Calculated properties

Calculations on Si: the Si(001) surface with 1 C, 2 Cl and 1 Si added, structure bc866a with PBEsol yield a net change in energy since the start of -0.09 eV.